Computed values

## cubic OsAl (space group Pm3̄m), Vac_{Al}
r2SCAN results
remark: this method missed its lab check on diffusion in compounds; its lowest form is Os vacancy plus Os on Al's site; uses lower magnetic states in which it wasn't relaxed
diffusion barrier: 3.15 eV
activation enthalpy of diffusion, ΔHf + ΔHm, at stoichiometry and 300 °C: 5.32 eV
Esp − E_unrec, saddle point minus unreconstructed defect: 1.81 eV

## cubic titanium carbide (space group Fm3̄m), interstitial ruthenium diffusion
r2SCAN results
remark: not checked against measurements
migration barrier in all three dimensions: 1.18 eV
formation energy of the highest transition state for Ru migration, referenced to bulk Ru: 9.03 eV

## diffusion of the pair of substitutional Cu and a vacancy on N sites in bulk rock-salt TiN
r2SCAN results
remark: not checked against measurements
migration barrier Em: 2.92 eV

## hexagonal close-packed titanium, titanium-vacancy-assisted migration of titanium-site gallium, path: the lowest for long-range travel within one plane
r2SCAN results
diffusion barrier: 0.90 eV

## cubic Al₃Li (space group Pm3̄m), Alᵢ
RPBE results
remark: the same calculation in r2SCAN missed its lab check on diffusion in compounds; its lowest form is Al on Li's site plus Li interstitial
diffusion barrier: 0.07 eV
activation enthalpy of diffusion, ΔHf + ΔHm, at stoichiometry and 300 °C: 2.26 eV
activation energy for migration, measured from the lowest-lying metastable configuration on the path: 0.02 eV

## Nb (space group Im-3m), Si migration by the vacancy mechanism, on Nb's site, paired with a vacancy of Nb
optB86b-vdW on r2SCAN geometries results
remark: not checked against measurements
migration barrier in all three dimensions: 0.85 eV
highest saddle-point energy for solute jumps, relative to the most stable solute–vacancy pair: 0.85 eV
binding energy of the solute–vacancy pair (positive values mean binding): 0.45 eV

## diffusion of the Ni vacancy in bulk MnP-type NiSi
PBEsol results
remark: not checked against measurements
migration barrier Em: 2.02 eV

## tetragonal Ti₂CN (space group I4₁/amd), interstitial aluminum diffusion, ordered alloy
PBEsol on r2SCAN geometries results
remark: not checked against measurements
migration barrier Em (∥ [100]): 1.30 eV
migration barrier in all three dimensions: 2.12 eV
formation energy of the highest transition state for Al migration, referenced to bulk Al: 8.83 eV

## cubic niobium carbide (space group Fm3̄m), tungsten diffusion via vacancies, on the Nb sublattice, in a pair with one Nb vacancy
PBEsol on r2SCAN geometries results
remark: not checked against measurements; the ideal crystal is unstable in this method; activation energies built on it missed their lab check
migration barrier in all three dimensions: 5.03 eV
highest saddle-point energy for solute jumps, relative to the most stable solute–vacancy pair: 4.95 eV

## cubic nickel monoaluminide (space group Pm3̄m), tin diffusion via vacancies, on the Al sublattice, in a pair with one Al vacancy
r2SCAN results
remark: not checked against measurements; an upper bound; activation energies built on it missed their lab check
migration barrier in all three dimensions: 2.34 eV
highest saddle-point energy for solute jumps, relative to the most stable solute–vacancy pair: 1.77 eV

## diffusion of the Si self-interstitial along the (211) twin boundary in C11b MoSi2
RPBE results
remark: not checked against measurements
ΔEm ([12̄0]): 0.87 eV
ΔEm ([215̄]): 0.87 eV
lowest-direction migration energy relative to bulk: 0.48 eV
migration barrier in the easiest direction minus the bulk's, plus the segregation energy: -3.29 eV

## diffusion of the Al vacancy along the coincidence interface of Al-terminated θ-CuAl2(001) with O-terminated α-quartz SiO2(0001), periodic interface cell with 3:5 surface cells, 15° between the lattices, SiO₂ strain 3.5% × -0.4%
PBEsol results
remark: the same calculation in r2SCAN missed its lab check; an idealized interface; may depend on the cell's width
ΔEm ([010]): 1.13 eV
ΔEm ([1̄00]): 1.13 eV
lowest-direction migration energy relative to bulk: 0.61 eV
migration barrier in the easiest direction minus the bulk's, plus the segregation energy: -0.70 eV

## Ru adatom on Ru/Si-terminated Pnma Ru2Si(010), unreconstructed surface
PBEsol results
remark: the same calculation in r2SCAN missed its lab check on pure metals' adatoms; its lowest form is Ru on Si's site plus Si adatom; this ideal face wouldn't be stable in equilibrium
migration energy Em for motion along [100]: 0.76 eV
Ea of diffusion ∥ [100], formation energy included, stoichiometric crystal at 300 °C: 2.06 eV
transition state energy ETS along [100] with the unreconstructed defect as the energy zero: 0.51 eV
migration barrier across [100]: 0.99 eV
activation energy for diffusion perpendicular to [100] (formation + migration), stoichiometric crystal at 300 °C: 2.30 eV
saddle-point energy Esp for jumps transverse to [100], measured from the unreconstructed defect: 0.75 eV

## indium phosphide, indium-vacancy-assisted migration of indium-site boron, path: the lowest for long-range travel, charge -3
PBEsol results
diffusion barrier: 2.78 eV

## m-zirconia, interstitial lanthanum diffusion, path: the lowest for long-range travel along one line, charge +3
PBEsol results
remark: not checked against measurements
diffusion barrier: 1.79 eV

## the Si adatom on Si/Zr-terminated CuAl2-type Zr2Si(101), ideal cut, lowest-energy termination
PBEsol results
remark: the same calculation in r2SCAN missed its lab check on pure metals' adatoms; this ideal face wouldn't be stable in equilibrium; the path runs obliquely to this direction
migration energy Em for motion along [1̄1̄1]: 2.54 eV
migration barrier across [1̄1̄1]: 2.54 eV

## tetragonal vanadium trialuminide (space group I4/mmm), Al–V vacancy pair, Al3Ti-type structure
r2SCAN results
remark: this method missed its lab check on diffusion in compounds; a lower path may exist; uses lower magnetic states in which it wasn't relaxed
in-plane migration energy Em (⊥ c): 1.98 eV
sum of defect formation energy and basal-plane migration barrier, stoichiometric crystal at 300 °C: 5.00 eV
Em along c: 2.77 eV
activation enthalpy for diffusion parallel to c, ΔHf + ΔHm, at stoichiometry and 300 °C: 5.79 eV
c-direction migration barrier Em (reference: lowest metastable intermediate on the path): 2.60 eV

## beta-silicon nitride (space group P6₃/m), interstitial boron diffusion, path: the lowest for long-range travel along one line, charge +1
PBEsol results
remark: not checked against measurements
diffusion barrier: 1.19 eV
activation volume for migration (positive when the barrier increases with pressure): 6.2 Å3
rate of change of the diffusion barrier with equibiaxial tensile strain in the (001) plane: -204 meV/%
smallest signed change in migration barrier per unit tensile strain over all orientations, uniaxial stress along [100]: -173 meV/%
(∂Em/∂ε)_max over orientations, uniaxial stress along [100], tension positive: 74 meV/%

## wurtzite AlN (space group P63mc), W migration by the interstitial mechanism, path: the lowest for long-range travel within one plane, charge +2
PBEsol results
remark: not checked against measurements
diffusion barrier: 1.91 eV
activation volume for migration (positive when the barrier increases with pressure): 7.0 Å3

## rhombohedral Al₅Mo (space group R3̄c), Al–vacancy pair on the Mo sublattice
RPBE results
remark: the same calculation in r2SCAN missed its lab check on diffusion in compounds
in-plane migration energy Em (⊥ c): 3.54 eV
sum of defect formation energy and basal-plane migration barrier, stoichiometric crystal at 300 °C: 5.24 eV
diffusion barrier within the basal plane with the lowest metastable state along the pathway as the energy zero: 3.42 eV
Em along c: 4.06 eV
activation enthalpy for diffusion parallel to c, ΔHf + ΔHm, at stoichiometry and 300 °C: 5.75 eV
c-direction migration barrier Em (reference: lowest metastable intermediate on the path): 3.93 eV

## orthorhombic palladium monosilicide (space group Pnma), Vac_{Pd}
PBEsol results
remark: the same calculation in r2SCAN missed its lab check on diffusion in compounds
activation energy for migration along [010]: 1.58 eV
Qb (formation plus migration), stoichiometric composition at 300 °C: 2.53 eV

## lone ruthenium atom adsorbed on the (101̄1) plane of its own hcp crystal (Ru), in a larger cell of 144 sites, ideal cut, lowest-energy termination
r2SCAN results
remark: this method missed its lab check; uses lower magnetic states in which it wasn't relaxed
migration energy Em for motion along [010]: 1.00 eV
migration barrier across [010]: 1.02 eV

## RuTi (space group Pm-3m), Ti migration by the vacancy mechanism, self-diffusion
PBEsol on r2SCAN geometries results
remark: not checked against measurements; activation energies built on it missed their lab check
migration barrier in all three dimensions: 2.65 eV

## zinc-blende AlAs (space group F-43m), P migration by the interstitial mechanism, path: the lowest for long-range travel, charge -1
PBEsol results
remark: not checked against measurements
diffusion barrier: 0.88 eV
activation volume for migration (positive when the barrier increases with pressure): -0.9 Å3
rate of change of the diffusion barrier with equibiaxial tensile strain in the (001) plane, lowest value over orientations: -39 meV/%
strain derivative of the migration barrier for biaxial strain in the (001) plane (tensile positive), maximum over orientations: 90 meV/%
smallest signed change in migration barrier per unit tensile strain over all orientations, uniaxial stress along [110]: -67 meV/%
(∂Em/∂ε)_max over orientations, uniaxial stress along [110], tension positive: 84 meV/%

## diffusion of the Ru self-interstitial along the Σ9 (221)[1-10] symmetric tilt grain boundary in CsCl-type RuAl
r2SCAN results
remark: not checked against measurements; may depend on the cell's width
ΔEm ([114̄]): 2.87 eV
lowest-direction migration energy relative to bulk: 0.32 eV
migration barrier in the easiest direction minus the bulk's, plus the segregation energy: -3.72 eV

## Al adatom on Al-terminated Cmmm Al2Ti(001), energetically favored termination of the ideal surface, Miller indices for a < b
RPBE results
remark: the same calculation in r2SCAN missed its lab check on pure metals' adatoms; this ideal face wouldn't be stable in equilibrium
migration energy Em for motion along [100]: 0.51 eV
migration barrier along [100] relative to the lowest metastable state on the path: 0.07 eV
migration barrier across [100]: 0.93 eV

## orthorhombic titanium disilicide (space group Fddd), silicon vacancy (Vac_{Si}) diffusion, matrix self-diffusion, conventional cell with a < b < c
r2SCAN results
remark: not checked against measurements; activation energies built on it missed their lab check
migration energy in the (001) plane: 0.41 eV
upper limit on the migration energy for diffusion in all three dimensions: 0.75 eV

## ZrC (space group Fm-3m), Ru migration by the vacancy mechanism, on C's site, paired with a vacancy of C
HSE06 on r2SCAN geometries results
remark: not checked against measurements; a hybrid on so coarse a k-mesh is unreliable in a metal; activation energies built on it missed their lab check
migration barrier in all three dimensions: 2.24 eV

## rhodium, interstitial oxygen diffusion, path: the lowest for long-range travel
RPBE results
diffusion barrier: 1.35 eV

## germanium, interstitial sodium diffusion, path: the lowest for long-range travel, charge +1
PBEsol results
diffusion barrier: 0.89 eV

## the Pd adatom on Pd-terminated Fe2P-type Pd2Si(10-11), ideal cut, lowest-energy termination
r2SCAN results
remark: this method missed its lab check on pure metals' adatoms; the crystal distorts easily, so it may depend on the cell; the path runs obliquely to this direction
migration energy Em for motion along [010]: 1.01 eV
Ea of diffusion ∥ [010], formation energy included, stoichiometric crystal at 300 °C: 1.17 eV
migration barrier across [010]: 1.01 eV
activation energy for diffusion perpendicular to [010] (formation + migration), stoichiometric crystal at 300 °C: 1.17 eV

## cubic molybdenum (space group Im3̄m), Vac_{Mo}
PBEsol results
remark: the same calculation in r2SCAN missed its lab check on diffusion in compounds, but not in pure metals
diffusion barrier: 1.25 eV
diffusion activation energy Q (E_f + Em): 4.27 eV